Calculated properties

The reaction Zr(NMe2)4 → Zr(NMe2)3* + NMe2* (Zr(NMe2)4 = tetrakis(dimethylamido)zirconium) on Mo (110), bare (1.12 nm² surface unit cell) was studied in RPBE//r2SCAN+rVV10 (remark: not checked against measurements), where its energy change of reaction from isolated reactants to adsorbed products equals -0.28 eV.

Within ωB97M-V/SMD//B3LYP-D4 with no outer waters, the aqueous conversion of [Al(OH)3(H2O)2] (trigonal bipyramidal, singlet) to [Al(OH)3(H2O)] (tetrahedral, singlet) (balanced by liquid water) (remark: not checked against measurements) is found to have a Gibbs energy change under standard-state conditions at 25 °C of -3.1 kJ mol⁻¹.

N on O's site in amorphous InGaZnO4 (at an O site originally bonded to In at 2.06 Å, Zn at 2.16 Å, In at 2.21 Å, In at 2.24 Å) was studied in DFT (r2SCAN) (remark: a learned potential made the glass; not checked against measurements, and a related check on crystals missed; the RPA puts such levels lower in energy; one site in one model; includes a lasting rearrangement of the glass), where its (+1/−1) thermodynamic transition level below the conduction band edge equals 1.12 eV.

Within hybrid DFT (HSE06), Si_{C}–Va_{C} in 4H-SiC [P6₃mc, #186] (4H polytype, charge -1, spin 1/2, on the quasi-cubic site of C and the quasi-cubic site of C, about C1 symmetry, nucleus: Si with 4 C at 1.89 to 1.90 Å, 6.07 Å from the atom with the most spin) is found to have a N↑ − N↓ in the atom's Voronoi cell of 0.021 electrons, a s-projected spin magnetization within the atom's PAW sphere of 0.003 electrons, a Np↑ − Np↓ in the atom's PAW sphere of 0.007 electrons and an integrated d spin density inside the atomic PAW sphere of 0.002 electrons.

the gas-phase reaction B(tBu)Cl2 → BHCl2 + Me2C=CH2 was studied in PBE0-D3(BJ) (remark: not checked against measurements), where its 298 K reaction enthalpy equals 125.7 kJ mol⁻¹ and its entropy change of the reaction at 298 K and 1 bar equals 167 J/(mol K).

Within CCSD(T)//PBE0-D3(BJ), the gas-phase reaction SnH3Et → SnH2 + C2H6 (remark: not checked against measurements) is found to have a ΔH‡_298K for a single step of 213.7 kJ mol⁻¹.

Within r2SCAN ΔSCF, an O atom (neighbours Ga at 1.89 Å (which has 5 O), In at 2.08 Å (6 O), In at 2.12 Å (6 O); 2.73 Å from the defect) at interstitial H (charge -1; as H on metal; nearest metals In at 1.7 Å, In at 2.4 Å, In at 3.1 Å, Zn at 3.3 Å and Zn at 3.6 Å) in non-crystalline In–Ga–Zn oxide with [In]:[Ga]:[Zn] = 4:2:3 (remark: not checked against measurements; a learned potential made the glass; usually not the lowest form at this charge; without the cell's charged background, about 0.2 eV higher per unit of positive charge) is found to have an oxygen 1s core-level binding energy minus its mean value in the film without defects of -0.29 eV.

the gas-phase reaction ZnMe(OiPr) → ZnMe + OiPr was studied in a collision-limit estimate on CCSD(T)//PBE0-D3(BJ) (remark: not checked against measurements), where its upper-bound log10 k(p→∞) at 200 °C, with k in s⁻¹ equals -25.1, its upper-bound log10 k(p→∞) at 300 °C, with k in s⁻¹ equals -17.5 and its upper-bound log10 k(p→∞) at 400 °C, with k in s⁻¹ equals -12.1.

Within transition-state theory on rev-vdW-DF2//r2SCAN+rVV10, Ge2H6 adsorbed on bare Si(100), with buckled dimers (p(2×2)) (1.18 nm² cell, gas at 10 Pa) (remark: this method missed its lab check on desorption) is found to have a log10 of the equilibrium fractional coverage by the intact molecule at 250 °C, ignoring reactions of -6.1.

the gas-phase dissociation Se(SiMe3)2 → Se(SiMe3) + SiMe3 was studied in CCSD(T)//ωB97X-D3(BJ) (remark: not checked against measurements), where its BDE(0 K) equals 3.59 eV.

Within r2SCAN on r2SCAN+rVV10 geometries, an O atom (bonded to H and C, and to Ta of the surface) of intact adsorbed acetic acid on bare cubic TaN(100), distorted (coverage 0.65 per nm²) (remark: the thin slab distorts; the surface is metastable, as it has a lower form; at best metastable, as a reacted form is lower) is found to have a Bader charge on O in the ground state of -1.15 e, a Bader atomic charge q(O) in the core-hole final state, hole charge counted of -1.06 e and a screening electrons gained by the adsorbate with the core hole (Bader count, which overstates charge transfer) of 0.57.

Zn_{Si} in β-Si₃N₄ [P6₃/m, #176] (charge 0, spin 1, about Cs symmetry, nucleus: N with 3 Si at 1.73 to 1.76 Å, 2.84 Å from the atom with the most spin, mean of 2 alike) was studied in r2SCAN on HSE06 geometries (remark: in a test radical the isotropic part was over 25% off the all-electron value), where its isotropic ¹⁴N hfcc equals 3.40 MHz and its ¹⁴N anisotropic hyperfine constant b (A∥ = a + 2b) equals 2.41 MHz.

Within r2SCAN ΔSCF on r2SCAN+rVV10 geometries, a C atom (bonded to 3 H and C) of intact adsorbed EtCOOH on uncovered (111) face of CoSi₂ with a terminal silicon–cobalt–silicon trilayer (at a coverage of 0.91/nm²) (remark: not checked against measurements; at best metastable, as a reacted form is lower; the hole is probably overscreened in this small cell; a charge-transfer final state, so the main line may lie higher) is found to have a shift in carbon 1s binding energy from that of C bonded to 3 H and C in propionic acid vapor, once the pre-adsorption surface work function is added of 0.03 eV and a final-state (screening) part of the C 1s shift (relative to C bonded to 3 H and C in gaseous EtCOOH, after adding the adsorbate-free surface's work function) of -1.43 eV.

Within transition-state theory on r2SCAN+rVV10, tricarbonyl(trimethylenemethane)ruthenium adsorbed on a full inhibitor layer of aniline (bound by aniline → aniline*; 1.8 per nm²), less one molecule per cell, on Pt (111), bare (1.67 nm² surface unit cell) (remark: not checked against measurements; with estimated vibrations) is found to have a kB T² d ln k_des/dT for molecular desorption at 250 °C of 3.96 eV, a log10 of the desorption prefactor of the molecularly adsorbed species in s⁻¹ at 250 °C of 18.9, a log10[k_des,mol (s⁻¹)] at 150 °C of -28.3, a log10[k_des,mol (s⁻¹)] at 250 °C of -19.3 and a log10[k_des,mol (s⁻¹)] at 350 °C of -13.1.

Within scalar-relativistic MP2, an isolated neutral He–Se atom pair (lowest-energy electronic solution found, head-on encounter, energy as ECM) (remark: not checked against measurements) is found to have a turning-point distance for a collision energy of 1 eV of 1.924 Å, a turning-point distance for a collision energy of 3 eV of 1.345 Å, a turning-point distance for a collision energy of 10 eV of 1.034 Å, a turning-point distance for a collision energy of 30 eV of 0.817 Å, a turning-point distance for a collision energy of 100 eV of 0.592 Å and a turning-point distance for a collision energy of 300 eV of 0.3942 Å.

an adlayer of SiH3 on Ru/Si-terminated CsCl-type RuSi(110) (0.97 nm² cell) was studied in r2SCAN+rVV10//rev-vdW-DF2 (remark: not checked against measurements; the surface itself rearranges; a forced packing, past saturation), where its ΔEf per adsorbate at 9.3 nm^-2 vs. SiH₄(g) and H₂(g), mean equals -0.26 eV.

the dissociative (e,2e) ionization of gas-phase W(CO)₅(OH₂) to CO⁺ and neutral W(CO)₄(OH₂) was studied in ωB97M-V//ωB97X-D3(BJ) (remark: not checked against measurements), where its 0 K thermochemical threshold energy equals 15.78 eV.

The reaction Hf(NMe2)4 → C8H23HfN4* + H* (by C-H scission; Hf(NMe2)4 = tetrakis(dimethylamido)hafnium) at a full inhibitor layer of acetylacetone (enol) (bound by Hacac → C5H7O2* + ½ H2; 2.5 per nm²) on Ru (0001), bare (surface cell area 1.57 nm², p = 10 Pa) was studied in transition-state theory on rev-vdW-DF2//r2SCAN+rVV10 (remark: not checked against measurements; assumes that the H is carried off; the inhibitors move aside, over an unknown barrier; with estimated vibrations), where its log10 of the net rate per site in s⁻¹ at 150 °C, ignoring competing reactions equals -9.2, its log10 of the net rate per site in s⁻¹ at 250 °C, ignoring competing reactions equals -8.7 and its log10 of the net rate per site in s⁻¹ at 350 °C, ignoring competing reactions equals -8.3.

Within DFT (r2SCAN), N_{Si} in MnP-type NiSi (remark: not checked against measurements) is found to have a lowest eigenvalue of the elastic dipole tensor (positive for lattice expansion) of -7.8 eV, an intermediate eigenvalue of the elastic dipole tensor (positive for lattice expansion) of -6.3 eV and a largest eigenvalue of the defect force-dipole tensor (positive when the defect expands the lattice) of -0.3 eV.

Within LAK on r2SCAN geometries, Cl-substituted SnO₂ (P42/mnm, 1.04% of the O sublattice, dopant concentration 5.7×10²⁰ cm⁻³) (neutral dopants in a periodic supercell, undoped r2SCAN lattice parameters, C2v site symmetry, without SOC) (remark: not checked against measurements; another form is close in energy, and other methods may prefer it) is found to have a Fermi level referenced to the CBM in the charged, jellium-compensated undoped cell with as many conduction electrons of 0.862 eV.

A C atom (bonded to H, C and S, and to Rh of the surface; one of 2 alike) of intact adsorbed thiophene on bare (111)-oriented rhodium surface (at a coverage of 1.01/nm²) was studied in r2SCAN on r2SCAN+rVV10 geometries (remark: at best metastable, as a reacted form is lower), where its Bader charge on C in the ground state equals -0.21 e, its Bader atomic charge q(C) in the core-hole final state, hole charge counted equals -1.14 e and its screening electrons gained by the adsorbate with the core hole (Bader count, which overstates charge transfer) equals 0.88.

Mg_{Hf}–Cuᵢ in monoclinic HfO₂ (ground-state configuration in each charge state) was studied in DFT (r2SCAN) (remark: the supercell may bias an open shell's anisotropy; not checked against measurements), where its minimum principal component of the elastic dipole tensor for q = 0 (positive = expansive) equals 0.7 eV, its intermediate principal elastic dipole component, charge 0 (sign convention: positive = expansive) equals 4.0 eV and its maximum eigenvalue of the elastic dipole tensor Pij for q = 0 (positive = expansive) equals 9.8 eV.

Within RPBE//r2SCAN+rVV10, the etch step (*Ge)(*GeH)2GeH + HF(g) → (*Ge)(*GeH)2GeF + H2(g) (HF replacing H) on Ge(110) with a monolayer of H (one on each outermost Ge atom) (1.36 nm² supercell) (remark: not checked against measurements) is found to have an adsorption energy ΔE_ads of the unreacted species (more negative = more strongly bound) of -0.01 eV, a ΔE (separated reactants → separated products) of -0.33 eV, an energy of the adsorbed products relative to the separated reactants of -0.32 eV and a desorption energy E_des of the volatile product of -0.01 eV.

gaseous HNEt2 (name: diethylamine) was studied in ωB97X-D3(BJ), where its Hirshfeld (stockholder) charge of each CH₃ group equals 0.01 e, its Hirshfeld (stockholder) charge of each CH₂ group equals 0.04 e and its net Hirshfeld charge on the NH fragment equals -0.10 e.